Calculated properties

## AgSc$_{4}$InS$_{8}$ (F$\bar{4}$3m)
GGA-PBEsol results
mean atomic volume: 21.4 A^3/atom

## V6C2N (P-31m)
r²SCAN results
mean atomic volume: 10.6 A^3/atom

## BaPdAl (P6$_{3}$/mmc)
r²SCAN results
mass per unit volume: 5.33 g/cm³
energy above the convex hull of competing phases: 103 meV/atom
cohesive energy: 3.78 eV/atom
electronic density of states at the Fermi level N(E$_{F}$): 0.73 per eV per atom

## LaBi$_{3}$O$_{4}$I$_{4}$ (Amm2)
vdW-DF3-opt2 results
mass per unit volume: 7.42 g/cm³
energy above the convex hull of competing phases: 7 meV/atom